r2SCAN gives AgAuSn₈ in C222 (+1% equibiaxial strain in (100)) a volume of 25.9 Å³ per atom.